Computed values

compound; space group; method; result; measured
Lu4Cd3O9 (lutetium cadmium oxide); C2/m; DFT-r2SCAN; cell volume per atom 13.2 Å3/atom; -
alpha-Ga-type boron; -; DFT-PBE; "ρ 2.81 g/cc; energy relative to competing phases 274 meV atom⁻¹; cohesive energy per atom 5.98 eV/atom; DOS(EF) 0.04 per eV per atom"; B (phase not stated): density 2.34 g/cm³ (298 K), cohesive energy 135 kcal/mol, or 5.85 eV per atom (enthalpy of atomization)
ThGeTe4; Cmc2_1; DFT-HSE06; calculated Eg 1.22 eV; -
Pr-Pt compound PrPt2; Fd-3m; DFT-r2SCAN; ΔHf -1.12 eV/atom; -